Computed values

r²SCAN+rVV10 run on PuCr2Tl3Se6 (C2/m, no. 12) finished: electronic DOS at the Fermi energy = 0.079 per eV per atom
r²SCAN run on CrW2V5 (I4/mmm, no. 139) finished: electronic DOS at the Fermi energy = 1.07 per eV per atom